Calculated properties

Task: estimate the r2SCAN result for a perfect crystal of bcc Mo (pulled normal to (112) at 0 K with the lateral lattice held and no shear, in its smallest cell, which allows no slip, tension positive).
Answer: σ_n at ε = 34.5% 44.3 GPa, σ_n at ε = 35.25% 44.3 GPa, σ_n at ε = 36% 44.2 GPa, σ_n at ε = 39% 43.9 GPa and σ_n at ε = 42% 43.5 GPa